DFT results

r2SCAN+rVV10 predicts that a SrRuO3/t-BaTiO3 (P4mm)/SrRuO3 (001) junction with SrO-terminated electrodes at zero bias (short circuit) (17 cation planes thick, ending in TiO2, cubic perovskite SrRuO3 strained to fit the film, abrupt single-domain model, with Al in place of all the outermost cations at its top interface, polarized toward the top interface, reached by spontaneous reversal from the opposite polarity, at the interface that the polarization points away from) (remark: not checked against measurements) has a distance from the film's outermost cations to the electrode's first plane of 1.98 Å, a buckling of the electrode's first plane of 0.11 Å, a Bader charge of the nearer half of the electrode of 2.18 e/nm², a mean Bader charge of the film's outermost O of -1.31 e and a greatest height of the film's O beyond its outermost cations of 0.14 Å.